Q: What does MS2 give for Ba₃Al₂Si₂ (Immm, no. 71) (+3% equibiaxial strain in (100), other strain components zero)?
A: The density of states within about 0.2 eV of the Fermi energy is 0.407 states/eV per atom.